Computed values

r²SCAN+rVV10 predicts that In3BiSe (P2_1/m) has a modulus of rigidity of 16 GPa and a modulus of elasticity in tension of 39 GPa.